r2SCAN+U gives Ba2MnCrO6 [C2/m] a gap slope with pressure of -7.6 meV/GPa, a calculated gap slope with log volume of 0.66 eV, a calculated least direct gap slope with log volume of 1.21 eV, a log moment slope with log volume of 0.32 and a hydrostatic bulk modulus of 86.7 GPa.
r2SCAN+rVV10 predicts that KSnSbTe3 [P21/m, monoclinic] has a nearest neighbours (Sn–Te) of 2.86 Å, a nearest neighbours (Sb–Te) of 2.95 Å and a nearest neighbours (K–Te) of 3.54 Å.
r2SCAN predicts that cesium carbonate (Cs2CO3) [Pnma, orthorhombic] has an electron mass (along a) of 0.50 m_e, an electron mass (along b) of 0.63 m_e and an electron mass (along c) of 0.66 m_e.
r2SCAN+rVV10 predicts that KHgSbBr6 [P312] has an electron density of states mass of 0.68 m_e, an effective density of conduction states at 300 K of 1.4e+19 per cm³, a distance to the next conduction band of 1.18 eV, a hole mass of 3.3 m_e, a hole density of states mass of 4.4 m_e and an effective density of valence states at 300 K of 2.4e+20 per cm³.
r2SCAN gives Y2PdPt [Pmc21, orthorhombic] a plasma frequency of 3.64 eV, a rms Fermi velocity of 4.23 ×10⁵ m/s, a resistivity times mean free path of 16.6 ×10⁻¹⁶ Ω m², a lowest plasma frequency of 2.99 eV, a highest plasma frequency of 4.00 eV and a resistivity times mean free path along best axis of 13.9 ×10⁻¹⁶ Ω m².
r2SCAN gives Sc2CoSn6 [Cmmm, orthorhombic] an energy of formation of -0.29 eV/atom.
r2SCAN+U+rVV10 predicts that cubic perovskite cesium manganese chloride has a bulk over shear modulus of 1.73, a longitudinal sound speed of 4.25 km/s, a transverse sound speed of 2.43 km/s, a mean sound speed of 2.70 km/s, a Debye temperature of 269 K and a minimum lattice thermal conductivity of 0.57 W/(m K).
r2SCAN predicts that Ba5Ir2 [C2/c, monoclinic] has an electrons per atom (filled shells, Ba 5p) of 6.0, a band centre from the Fermi level (filled shells, Ba 5p) of -13.96 eV, an electrons per atom (filled shells, Ir 5d) of 8.8 and a band centre from the Fermi level (filled shells, Ir 5d) of -1.71 eV.
r2SCAN predicts that MoCrCo2 [P4/mmm, tetragonal] has a mean interband ε2 from 800 to 2500 nm of 42.
r2SCAN predicts that W4Mo5Cr [P4/mmm] has a calculated band gap with spin-orbit coupling of 0.00 eV.
r2SCAN+rVV10 gives LiGaThCl6 [P-31c, trigonal] a quadrupole coupling size (Ga) of 0.091 MHz, a highest NQR line (Ga) of 0.046 MHz, a field gradient Vzz (Th) of 7.17 ×10²¹ V/m², a field gradient's asymmetry (Th) of 0.00, a quadrupole coupling size (Th) of 539 MHz and a highest NQR line (Th) of 162 MHz.
r2SCAN predicts that YSe3O9 [Cc, monoclinic] has a volume of 17.9 Å³/atom.
r2SCAN predicts that Rb2InPuO6 [Fm-3m, cubic] has an electron density of states mass of 4.7 m_e, an effective density of conduction states at 300 K of 2.5e+20 per cm³, a distance to the next conduction band of its spin of 0.00 eV, a hole mass of 3.6 m_e, a hole density of states mass of 7.7 m_e and an effective density of valence states at 300 K of 5.3e+20 per cm³.
r2SCAN+U+rVV10 gives Cs2CuMnI6 [I4/mmm, tetragonal] an electrons per atom (filled shells, Cs 5p) of 6.0, a band centre from the valence band top (filled shells, Cs 5p) of -7.63 eV, an electrons per atom (filled shells, Cu 3d) of 9.7, a band centre from the valence band top (filled shells, Cu 3d) of -2.17 eV, an electrons per atom (filled shells, Mn 3d) of 5.3 and a band centre from the valence band top (filled shells, Mn 3d) of -4.27 eV.
r2SCAN predicts that CaSn3S4 [Cmmm] has an interband ε2 (3 eV) of 16 and an interband ε2 (5 eV) of 13.
r2SCAN gives ZrTaFe [Imma, orthorhombic] a calculated band gap with spin-orbit coupling of 0.00 eV.
r2SCAN gives Hf3Ni20B6 [Fm-3m, cubic] an elastic constant (C11) of 374 GPa, an elastic constant (C12) of 178 GPa and an elastic constant (C44) of 93.9 GPa.
r2SCAN predicts that Tl2Ra2Cu2HgO8 [I4mm, tetragonal] has a mean electron mass of 1.30 m_e.
r2SCAN+rVV10 gives RbCuPaTe4 [P21/m, monoclinic] a mean Bader basin volume (Rb) of 28.3 Å³, a mean Bader basin volume (Cu) of 15.1 Å³, a mean Bader basin volume (Pa) of 21.9 Å³ and a mean Bader basin volume (Te) of 38.9 Å³.
r2SCAN predicts that Ce6Mg23C [Fm-3m, cubic] has an interband ε2 (3 eV) of 9.8 and an interband ε2 (5 eV) of 2.7.
r2SCAN gives ScMn7Fe5 [Cm] a states at the Fermi level per eV per atom of its element (Sc 3d) of 0.56, a states at the Fermi level per eV per atom of its element (Mn 3d) of 0.47 and a states at the Fermi level per eV per atom of its element (Fe 3d) of 0.48.
r2SCAN predicts that Cu5AuZn6 [Cmmm, orthorhombic] has an electrons per atom (filled shells, Cu 3d) of 9.8, a band centre from the Fermi level (filled shells, Cu 3d) of -3.36 eV, an electrons per atom (filled shells, Au 5d) of 9.8, a band centre from the Fermi level (filled shells, Au 5d) of -5.50 eV, an electrons per atom (filled shells, Zn 3d) of 10 and a band centre from the Fermi level (filled shells, Zn 3d) of -7.81 eV.
r2SCAN predicts that PtRhSnO6 [P42nm, tetragonal] has a largest spin moment within a sphere of 0.40 μB and a best other order less best altermagnet of -6.1 meV per magnetic atom.
r2SCAN shifted to the HSE06 gap gives SrAg2HfF8 [Pmmm, orthorhombic] a refractive index at 589 nm (along a) of 1.59, a refractive index at 589 nm (along b) of 1.60 and a refractive index at 589 nm (along c) of 1.60.